DFT results

Si8O17 (Imm2) by r2SCAN → net moment 0.00 μB per atom
Cd$_6$GeTe$_8$ (#216) by r²SCAN+rVV10 → shear modulus 12 GPa, Young's modulus 32 GPa
NaLiLa4Co2Zn2B2 (P4mm) by r²SCAN+rVV10 → energy of formation -0.25 eV per atom
C$_2$Nd$_{28}$O$_{41}$ (#147) by r2SCAN → energy of formation -3.45 eV per atom
BaNb$_2$O$_4$ (#35), interstitial hydrogen by r²SCAN, against HSE06's band edges → formation energy of interstitial H⁺ at the valence-band top 1.65 eV
GeAs (germanium arsenide) (#12) by r2SCAN → energy of formation -0.06 eV per atom
wurtzite BeO (P63mc), (21-30) surface by r²SCAN+U → surface energy 1.63 J/m²
FeGa$_4$Ni (#123) by HSE06 → calculated band gap 0.00 eV